Simulation summary

Task: estimate the r2SCAN+rVV10 result for 2D NbOCl2 (monolayer, NbOI2 prototype) (at +4% biaxial strain, uniform polarization reversal at fixed lattice, s is the path length over all atoms) (remark: not checked against measurements).
Answer: energy relative to the start at s = 0.07 Å 9.9 meV per 8-atom cell, energy relative to the start at s = 0.16 Å 108.30 meV per 8-atom cell, energy relative to the start at s = 0.24 Å 176.40 meV per 8-atom cell, energy relative to the start at s = 0.35 Å 76.6 meV per 8-atom cell and energy relative to the start at s = 0.47 Å 18.5 meV per 8-atom cell